- Sb2Te3 (antimony telluride), 2D sheet, +2% biaxial strain in its plane: PET-OMat-S (machine-learned potential) min. optical phonon freq. at Γ (imag. as negative) 43.62 cm^-1
- RuNiSi2 in P21, -1% uniaxial strain along [001]: MACE-MPA-0 (machine-learned potential) mean atomic volume 12.1 A^3/atom
- SnPt2S6 in P-31m, +2% biaxial strain in the (0001) plane, other dimensions held: PBE+D3(BJ) average nearest-neighbor distance 2.431 Å, minimum distance from Sn to its nearest neighbors 2.587 Å, maximum first-shell Sn–neighbour separation r_max 2.587 Å
- W3MoO12 in P4, -2% biaxial strain in the (001) plane: PBE calculated smallest direct gap 0.860 eV
- In2AsSb in R3m, +1% uniaxial strain along [1-100]: PBEsol elastic strain energy 0.449 meV per atom, uniaxial tensile stress (negative in compression) 0.500 GPa
- zinc-blende InSb in F-43m, +2% biaxial strain in the (111) plane: PBE min. optical phonon freq. at Γ (imag. as negative) 156.8 cm^-1
- C4Ta3V in Pmmm: r2SCAN N(E) within ~0.2 eV of EF 0.382 states/eV per atom
- ordered In0.5Al0.5P in P3m1: r2SCAN directionally averaged hole effective mass (harmonic mean) 0.337 m_0, VRH shear modulus G 41.24 GPa, isotropic Young's modulus in the Voigt–Reuss–Hill (VRH) scheme 105.3 GPa, c11 137.1 GPa, c12 54.27 GPa
- C2TaV in P4/mmm: PBEsol N(E) within ~0.2 eV of EF 0.512 states/eV per atom, average vF 5.144 10⁵ m/s
- ReS4Sn in P-6m2, -1.5% uniaxial strain along [1-100]: PBE+D3(BJ) mean atomic volume 19.5 A^3/atom
- Zr3N2 in R-3m: LDA N(E) within ~0.2 eV of EF 0.555 states/eV per atom
- ReTe2 in P-3m1: SCAN net magnetic moment μ 0.42 μ_B/atom
- thortveitite-type cadmium pyroarsenate, +1.5% biaxial strain in the (001) plane, other dimensions held: HSE06@PBE calculated smallest direct gap 3.466 eV
- CCu3Hg in Pm-3m, +1.2% biaxial strain in the (001) plane: PBE elastic strain energy 2.533 meV per atom, direction-averaged in-plane stress σip (positive for tension) 2.651 GPa
- Hf3S2Se3Te in P3m1: r2SCAN+D3(BJ) lattice parameter along the a axis 3.732 Å, c-axis lattice parameter 18.62 Å, density 7.129 g/cm3, average nearest-neighbor distance 2.629 Å, minimum distance from S to its nearest neighbors 2.546 Å, maximum first-shell S–neighbour separation r_max 2.549 Å
- Hf2O8TiZr in I-42m, +1.6% uniaxial strain along [100], other dimensions held: PBE elastic strain energy 2.395 meV per atom, uniaxial tensile stress (negative in compression) 4.713 GPa